Calculated properties

When the aqueous conversion of [Ni(OH)2(H2O)4] (octahedral, triplet) to [Ni(OH)2(H2O)3] (square pyramidal, triplet) (H₂O(l) used to balance the equation) is calculated with PBE0-D3(BJ)/SMD//B3LYP-D4 with no outer waters (remark: not checked against measurements), the change in standard Gibbs free energy at 25 °C is -2.6 kJ/mol. When Ruddlesden-Popper Ca2ZrO4 (stress-free, space group Pbca, the ideal Ruddlesden-Popper cell's axes a ≤ b, single domain at 0 K and fixed strain) is calculated with r2SCAN+rVV10 with PBEsol's Born charges and ε∞ (remark: not checked against measurements), the ε_r along b between E = −1 and +1 MV/cm is 22.7, the induced polarisation along the b axis at 1 MV/cm is 1.92 μC/cm2 and the W_st (1 MV/cm, E ∥ b) is 0.96 J/cm³. When the reaction Al* + 3 F* + HNMe2(g) → Al vacancy + AlF2(NMe2)(g) + HF(g) at a top Al atom (originally bonded to 5 F) on (11-20) surface of α-AlF3 (1.39 nm² surface cell) is calculated with ωB97M-V//r2SCAN+rVV10 (remark: r2SCAN+rVV10 missed its lab check on which materials etch), the overall reaction energy, normalised to the number of atoms removed is 4.92 eV. When the surface reaction CH2C(O)CHC(CH2)O(ads) + O(ads) → CH2C(O)CHC(CH)O(ads) + OH(ads) on Mo(321) is calculated with rev-vdW-DF2, the breaking C-H bond distance at the TS is 1.63 Å, the H-O bond length in the transition state (forming bond) is 1.10 Å, the magnitude of the imaginary frequency at the transition state in the rigid-slab approximation is 429 cm^-1, the q_Bader(ads) at the TS is -2.90 e and the ZPE correction to the forward barrier is -0.15 eV. We ran transition-state theory on rev-vdW-DF2//r2SCAN+rVV10 on the reaction [C2H3O2]* + Ru(EtCp)(NC4H4) → EtCp* + [C2H3O2]Ru(NC4H4) (Ru(EtCp)(NC4H4) = (ethylcyclopentadienyl)(pyrrolyl)ruthenium) at a full inhibitor layer of acetic acid (bound by AcOH + OH* → C2H3O2* + H2O; 3.4 per nm²) on amorphous SiO2 with 4.1×10¹⁴ OH/cm² (cell footprint 1.45 nm², gas pressure set to 10 Pa) (remark: not checked against measurements; a higher saddle may lie on the way; from a constrained structure, not a true saddle; one patch of a glass that a learned potential made; the by-product is still bonded; the slab has a lower form; with estimated vibrations) and found that its log10 of the site-normalised net rate (s⁻¹) at 150 °C, parallel reactions not considered is -27.3, its log10 of the site-normalised net rate (s⁻¹) at 250 °C, parallel reactions not considered is -22.3 and its log10 of the site-normalised net rate (s⁻¹) at 350 °C, parallel reactions not considered is -19.1. When the etch step (*Si)SiCl3 + *Ge-Cl → *Si-*Ge + SiCl4(g) (SiCl4 leaving, with a neighbour's Cl; once the site has reacted with 2 Cl2) on Si0.5Ge0.5(100)-(2×1) surface, each dimer atom capped by one Cl (1.22 nm² surface cell) is calculated with transition-state theory on HSE06-D3(BJ)//r2SCAN+rVV10 with a ωB97M-V cluster correction (remark: r2SCAN+rVV10 missed its lab check on barriers; includes the strain of a crowded layer; one random arrangement of the alloy), the log10 k for crossing the barrier at 25 °C (k in s⁻¹) is 2.6, the log10 k for crossing the barrier at 250 °C (k in s⁻¹) is 7.1 and the log10 k for crossing the barrier at 600 °C (k in s⁻¹) is 9.5. When O at an interstitial site in 4H-CSi (space group No. 186) (spin magnetic moments of 1 and 0 μB in charge states +1 and 0, respectively, metastable in charge state 0) is calculated with DD-r2SCAN (remark: other motions may carry the capture; from an extrapolated curve; such barriers missed their lab check, and real ones can be far lower), the E_b (Marcus), electron capture, q = +1 is 0.35 eV. We ran HISS on interstitial H near the a-ZrO2/a-Al2O3 interface (5.8 Å from interface 2 in a-ZrO2, bonded to 1 O for q = +1 and to 2 Zr for q = -1) (remark: one site in one model; a metastable level in HSE06; the H stays a proton, with its electrons on the stack's own atoms; the same calculation in HSE06 missed its lab check) and found that its defect level (0/-1) above E_V of a-ZrO2 is 4.00 eV. When the gas-phase dissociation AsHMe⁺ → AsMe + H⁺ is calculated with ωB97M-V//ωB97X-D3(BJ) (remark: not checked against measurements), the dissociation energy at 0 K is 7.92 eV. We ran r2SCAN+rVV10 on ZrCl4 adsorbed on Si(111), with one Cl on each top Si atom (coverage 0.87 per nm², intact) (remark: not checked against measurements) and found that its adsorption energy (negative if bound) is -0.34 eV. When C at an interstitial site in hafnium zirconium oxide HfZrO4 (space group No. 65) is calculated with r2SCAN with HSE06 band edges (remark: a lower state may be missing; a further charge may be stable), the highest stable defect charge state is 4 e and the lowest stable charge state is -2 e. When 25% Zr-substituted polar orthorhombic HfO2 (Pca21) with layer-by-layer dopant filling of adjacent cation planes normal to b (zero stress, Hf24Zr8O64 supercell, homogeneous polarization switching via the tetragonal phase) is calculated with PBEsol (remark: not checked against measurements), the transition-state energy for polarization switching, relative to the initial polar state is 69.4 meV per formula unit, the energy of the polarization-reversed state with respect to the starting state, for a fixed dopant arrangement is -0.1 meV per formula unit and the P_sp (half the switching charge along c) is 54.5 μC/cm2.